First-principles data

Formula  Symmetry  System  Functional  Remark  E_surf [J/m2]
alpha-quartz germanium oxide(0001)  -  thickness t = 9.4 Å  PBE+D3(BJ)  doubtful: it includes the strain energy of another functional's geometry  1.27
tetragonal thallium indium selenide(101)  I4/mcm  thickness t = 7.8 Å  PBEsol  -  0.48
LuYLa2O6(11-20)  P3m1  thickness t = 5.7 Å  MACE-MPA-0+D3(BJ) (machine-learned potential)  doubtful: the cell's symmetry or starting geometry may have kept it from a lower structure  1.46
zinc silicon nitride(11-20)  P3m1  thickness t = 6.1 Å  PET-MAD-S 1.6 (machine-learned potential)  -  1.23